Within DFT-PBEsol, a (010)-oriented film of ZrTiSi₂ (approximately 14 Å thick, indexed in the unit cell of the ordered structure) is found to have an E_vac − E_F of 2.66 eV.

a Heusler MnCo₂Si(110) slab [Fm3̄m] (7.8 Å thick film) was studied in DFT-PBE, where its E_vac − E_F equals 4.79 eV.

Within DFT-PBEsol, the (11-20) surface of RuCoNi [P3m1] (5.1 Å film) is found to have an E_vac − E_F of 4.57 eV.

Within DFT-PBEsol, the (100) surface of BaAl4 [I4/mmm] (9.1 Å film) is found to have an E_vac − E_F of 3.53 eV.